crystal	space group	theory	formation energy per atom [eV atom⁻¹]
Ba2AuP	Fm-3m	r2SCAN+D3(BJ)-ATM+SOC	-1.0
Zr3TaC2N2	R-3m	PBEsol	-1.4